harmonic transition-state theory on r²SCAN+rVV10//rev-vdW-DF2 run on N2H4* → 2 NH2* on O-precovered Mo(110) (10.7 O/nm²), supercell area of 1.12 nm² (remark: the same calculation in rev-vdW-DF2 missed its lab check on clean surfaces' barriers; the layer has a lower arrangement that the search missed; any barrier to entering the layer is left out) finished: log10 of the reaction probability per collision from the gas (300 °C, if the layer doesn't block it) = 0.0